DFT results

Task: estimate the r²SCAN result for Al on Ga's site next to interstitial N in wurtzite GaN (P63mc) (charge -1) (remark: such values missed their lab check, which had only other elements).
Answer: ΔE<sub>B</sub>(Ga 2p) w.r.t. perfect bulk (initial-state approx., 1 atom, 3.7 Å from defect center) -0.31 eV